formula	symmetry	method	remark	result
MgTaCoAu	P4mm	r2SCAN+rVV10	doubtful: it includes the strain energy of another functional's geometry	formation energy -0.1 eV/atom
TiAu₄	I4/m	HISS	-	theoretical band gap 0.0 eV